DFT results

r²SCAN gives monoclinic WTa₄Hf (space group C2/m) an optical reflectivity R at 450 nm of 44 %, an optical reflectivity R at 550 nm of 47 %, an optical reflectivity R at 633 nm of 56 % and an optical reflectivity R at 650 nm of 58 %.
r²SCAN gives monoclinic Ga₈Zn₂Au (space group C2/m) an optical reflectivity R at 450 nm of 75 %, an optical reflectivity R at 550 nm of 75 %, an optical reflectivity R at 633 nm of 75 % and an optical reflectivity R at 650 nm of 76 %.
r²SCAN predicts that Lu3NiRh2 (space group P4/mmm) has an optical reflectivity R at 450 nm of 29 %, an optical reflectivity R at 550 nm of 47 %, an optical reflectivity R at 633 nm of 57 % and an optical reflectivity R at 650 nm of 58 %.
r2SCAN+rVV10 gives monoclinic Bi₅Ga₂In₅ (space group C2/m) an optical reflectivity R at 450 nm of 70 %, an optical reflectivity R at 550 nm of 74 %, an optical reflectivity R at 633 nm of 77 % and an optical reflectivity R at 650 nm of 77 %.